Computed values

compound, system, functional, remark, result
polar o-ZrO2 with 6.25% of the cations replaced by Dy and 1.56% of the O sites left vacant as compensation, "zero external stress, single Zr30Dy2O63 SQS cell, concerted ferroelectric switching by O migration across the cation layers via Pbcm", HSE06 on r2SCAN+rVV10 geometries, not checked against measurements, switching barrier 162.8 meV per formula unit
"Hf0.5Zr0.5O2 (polar orthorhombic, No. 29) doped with Lu and Ta on 12.5% and 12.5% of the cation sites respectively", "fully relaxed, one Hf12Zr12Lu4Ta4O64 SQS, lowest unconstrained polarization switching pathway found for 32 f.u.", DFT (LDA), not checked against measurements, switching barrier 40.8 meV per formula unit
ferroelectric orthorhombic (Pca2_1) Hf0.75Zr0.25O2 with 3.12% uncompensated oxygen vacancies (per O site), "fully relaxed, one Hf24Zr8O62 SQS, lowest unconstrained polarization switching pathway found for 32 f.u.", HSE06 on r2SCAN+rVV10 geometries, not checked against measurements; a path that begins at a vacancy wasn't tried, switching barrier 65.4 meV per formula unit
Ce-doped polar orthorhombic HfO2 (Pca2₁) with Ce on 6.25% of cation sites, "(001) epitaxial film, biaxial strain of +2%, alloy modelled by one Hf30Ce2O64 SQS, spatially uniform switching where the spacer layers turn polar and the polar layers turn into spacers", DFT-PBEsol, not checked against measurements, "switching barrier 16.0 meV per formula unit; energy of the reversed state relative to the start, with the dopants left in place 0.0 meV per formula unit; spontaneous polarization (half the charge switched along c) 44.7 μC/cm²"
"GaN (wurtzite), Ca content 16.7% and Ta content 8.33% of cation sites", "zero external stress, single Ga36Ca8Ta4N48 SQS cell, concerted ferroelectric switching via layered hexagonal geometry", DFT (LDA), not checked against measurements, "switching barrier 299.3 meV per formula unit; energy of the reversed state relative to the start, with the dopants left in place 15.7 meV per formula unit; spontaneous polarization (half the charge switched along c) 125.0 μC/cm²"
polar o-HfO2 with 3.12% of the cations replaced by Mn and 1.56% of the O sites left vacant as compensation, "zero pressure, single Hf31MnO63 SQS realization, uniform (no nucleation or domain walls) switching through the tetragonal phase", r2SCAN+rVV10, not checked against measurements, "switching barrier 69.0 meV per formula unit; energy of the reversed state relative to the start, with the dopants left in place 11.3 meV per formula unit; spontaneous polarization (half the charge switched along c) 50.3 μC/cm²"
Si-doped wurtzite AlN with Si on 6.25% of cation sites and charge-compensating vacancies on 2.08% of cation sites, "zero external stress, single Al44Si3N48 SQS cell, concerted ferroelectric switching via layered hexagonal geometry", DFT-PBEsol, not checked against measurements, "switching barrier 186.7 meV per formula unit; energy of the reversed state relative to the start, with the dopants left in place -0.2 meV per formula unit; spontaneous polarization (half the charge switched along c) 135.5 μC/cm²"
polar o-Hf0.5Zr0.5O2 with 3.12% of the cations replaced by Mg and 1.56% of the O sites left vacant as compensation, "(111) film biaxially strained by +1%, one Zr16Hf15MgO63 SQS, P reversal in 32 f.u., lowest path found, path unconstrained", r2SCAN+rVV10, not checked against measurements; the saddle is unconfirmed, switching barrier 37.4 meV per formula unit
Pca21-phase ZrO2 doped with 6.25% Gd and 3.12% Ge (cation-site basis) and containing 1.56% compensating O vacancies (O-site basis), "fully relaxed, one Zr29Gd2GeO63 SQS, lowest unconstrained polarization switching pathway found for 32 f.u.", DFT (LDA), not checked against measurements; its saddle is one of uniform reversal, switching barrier 23.8 meV per formula unit
polar o-ZrO2 with 3.12% of the cations replaced by Be and 1.56% of the O sites left vacant as compensation, "stress-free boundary conditions, one quasirandom Zr31BeO63 simulation cell, whole-cell polarization switching that swaps polar and spacer layers", DFT-r2SCAN, not checked against measurements, "switching barrier 25.3 meV per formula unit; energy of the reversed state relative to the start, with the dopants left in place -5.4 meV per formula unit; spontaneous polarization (half the charge switched along c) 44.6 μC/cm²"
polar o-Hf0.5Zr0.5O2 with 6.25% of the cations replaced by B and 1.56% of the O sites left vacant as compensation, "zero external stress, single Hf15Zr15B2O63 SQS cell, concerted ferroelectric switching by O migration across the cation layers via Pbcm", DFT (LDA), not checked against measurements, "switching barrier 237.1 meV per formula unit; energy of the reversed state relative to the start, with the dopants left in place 19.2 meV per formula unit; spontaneous polarization (half the charge switched along c) 75.1 μC/cm²"
"GaN (wurtzite), Ca content 8.33% and Ge content 8.33% of cation sites", "zero external stress, single Ga40Ca4Ge4N48 SQS cell, concerted ferroelectric switching via layered hexagonal geometry", DFT-r2SCAN, not checked against measurements, "switching barrier 430.8 meV per formula unit; energy of the reversed state relative to the start, with the dopants left in place 2.8 meV per formula unit; spontaneous polarization (half the charge switched along c) 130.2 μC/cm²"
polar o-HfO2 with 3.12% of the cations replaced by Ca and 1.56% of the O sites left vacant as compensation, "(001)-oriented film at -1% epitaxial strain, biaxial, one Hf31CaO63 special quasirandom structure, uniform switching through the Pbcm phase, oxygen ions passing through the cation planes", DFT-r2SCAN, not checked against measurements, "switching barrier 173.2 meV per formula unit; energy of the reversed state relative to the start, with the dopants left in place -0.1 meV per formula unit; spontaneous polarization (half the charge switched along c) 66.9 μC/cm²"
polar orthorhombic (Pca21) ZrO2 with Mg on 3.12% of the cation sites and compensating vacancies on 1.56% of the O sites, "(111) film at -2% biaxial strain, one quasi-random Zr31MgO63 cell, lowest unconstrained path found for polarization reversal in 32 formula units", DFT (LDA), not checked against measurements; its saddle is one of uniform reversal, switching barrier 14.4 meV per formula unit
La-substituted wurtzite Al0.83Sc0.17N (12.5% cation-site substitution), "fully relaxed, one Al34Sc8La6N48 SQS, lowest unconstrained polarization switching pathway found for 48 f.u.", DFT-r2SCAN, not checked against measurements, switching barrier 21.2 meV per formula unit
polar o-HfO2 with 6.25% of the cations replaced by Al and 1.56% of the O sites left vacant as compensation, "(001) film biaxially strained by +1%, one Hf30Al2O63 SQS, P reversal in 32 f.u., lowest path found, path unconstrained", DFT-r2SCAN, not checked against measurements, switching barrier 35.7 meV per formula unit
wurtzite AlN with La on 16.7% of the cation sites, "stress-free, one quasi-random Al40La8N48 cell, uniform polarization reversal through the layered hexagonal structure", DFT (LDA), not checked against measurements, "switching barrier 284.0 meV per formula unit; energy of the reversed state relative to the start, with the dopants left in place 10.9 meV per formula unit; spontaneous polarization (half the charge switched along c) 123.1 μC/cm²"
polar o-ZrO2 with 6.25% of the cations replaced by Sc and 1.56% of the O sites left vacant as compensation, "(111)-oriented film at +3% epitaxial strain, biaxial, one Zr30Sc2O63 special quasirandom structure, uniform switching through the Pbcm phase, oxygen ions passing through the cation planes", DFT-r2SCAN, not checked against measurements; the polar phase is strongly distorted, "switching barrier 170.8 meV per formula unit; energy of the reversed state relative to the start, with the dopants left in place -4.5 meV per formula unit; spontaneous polarization (half the charge switched along c) 79.3 μC/cm²"
Ce-doped polar orthorhombic Hf0.5Zr0.5O2 (Pca2₁) with Ce on 6.25% of cation sites, "(111)-oriented film at +3% epitaxial strain, biaxial, one Hf15Zr15Ce2O64 special quasirandom structure, uniform switching through the Pbcm phase, oxygen ions passing through the cation planes", DFT-PBEsol, not checked against measurements, "switching barrier 169.4 meV per formula unit; energy of the reversed state relative to the start, with the dopants left in place -9.9 meV per formula unit; spontaneous polarization (half the charge switched along c) 75.9 μC/cm²"
Ti-doped polar orthorhombic HfO2 (Pca2₁) with Ti on 9.38% of cation sites, "zero external stress, single Hf29Ti3O64 SQS cell, concerted ferroelectric switching by O migration across the cation layers via Pbcm", r2SCAN+rVV10, not checked against measurements, "switching barrier 146.6 meV per formula unit; energy of the reversed state relative to the start, with the dopants left in place 0.1 meV per formula unit; spontaneous polarization (half the charge switched along c) 70.5 μC/cm²"
Gd-substituted wurtzite AlN (16.7% cation-site substitution), "(0001) film biaxially strained by +2%, one Al40Gd8N48 SQS, P reversal in 48 f.u., lowest path found, path unconstrained", DFT-r2SCAN, not checked against measurements, switching barrier 57.0 meV per formula unit
Pca21-phase HfO2 doped with 12.5% Al and 6.25% Ce (cation-site basis) and containing 3.12% compensating O vacancies (O-site basis), "zero external stress, single Hf26Al4Ce2O62 SQS cell, concerted ferroelectric switching by O migration across the cation layers via Pbcm", DFT (LDA), not checked against measurements, "switching barrier 167.0 meV per formula unit; energy of the reversed state relative to the start, with the dopants left in place 10.1 meV per formula unit; spontaneous polarization (half the charge switched along c) 81.0 μC/cm²"
polar o-HfO2 with 6.25% of the cations replaced by Co and 3.12% of the O sites left vacant as compensation, "zero external stress, single Hf30Co2O62 SQS cell, concerted ferroelectric switching by O migration across the cation layers via Pbcm", DFT-r2SCAN, not checked against measurements, "switching barrier 158.5 meV per formula unit; energy of the reversed state relative to the start, with the dopants left in place 0.1 meV per formula unit; spontaneous polarization (half the charge switched along c) 66.8 μC/cm²"
Lu-substituted wurtzite AlN (8.33% cation-site substitution), "Al44Lu4N48 SQS (one configuration), (0001) film strained biaxially by -2%, homogeneous +P to -P or reverse switching through the layered hexagonal structure", HSE06 on r2SCAN+rVV10 geometries, not checked against measurements, switching barrier 566.1 meV per formula unit